Calculated properties

Compound; Case; Theory; Remark; Change in standard Gibbs free energy at 25 °C [kJ mol⁻¹]
aqueous conversion of [Ce(C2H6O7P2)(H2O)6]⁺ (capped square antiprismatic, doublet, ligand bound by 1 alcohol OH and 2 phosphoryl O, protonated at coordinated alcohol O and phosphoryl O ×2) to [Ce(C2H6O7P2)(H2O)6]⁺ (square antiprismatic, doublet, ligand bound by 2 phosphoryl O, protonated at alcohol O and phosphoryl O ×2); ligand, in any protonation state: 1-hydroxyethane-1,1-diphosphonate; PBE0-D3(BJ)/SMD//B3LYP-D4 with no outer waters; not checked against measurements; -5.2
aqueous conversion of [Ca(C2O4)(OH)(H2O)6]⁻ (distorted dodecahedral, singlet, ligand bound by 1 carboxyl O) to [Ca(C2O4)(OH)(H2O)5]⁻ (capped trigonal prismatic, singlet, ligand bound by 1 carboxyl O); "balanced by liquid water; ligand, in any protonation state: oxalate"; PBE0-D3(BJ)/SMD//B3LYP-D4 with no outer waters; not checked against measurements; -6.1
aqueous conversion of [CeF5(OH)]²⁻ (octahedral, singlet) to [CeF5(OH)(H2O)]²⁻ (capped octahedral, singlet); stoichiometry completed with H₂O(l); ωB97M-V/SMD//B3LYP-D4 with 12 explicit outer waters and a learned potential's vibrations; "not checked against measurements; unsure by about 10 kJ/mol"; 53.0
the aqueous conversion of [Ce(C6H5O7)(OH)(H2O)4]⁻ (distorted dodecahedral, doublet, ligand bound by 1 alcohol OH and 2 carboxyl O, protonated at coordinated alcohol O) to [Ce(C6H5O7)(OH)(H2O)3]⁻ (pentagonal bipyramidal, doublet, ligand bound by 1 alcohol OH and 2 carboxyl O, protonated at coordinated alcohol O); "balanced by liquid water; ligand, in any protonation state: citrate"; r2SCAN-D4/SMD//B3LYP-D4 with no outer waters; "not checked against measurements; Ce's f orbital was held fixed, which can move it by several kJ/mol"; -4.6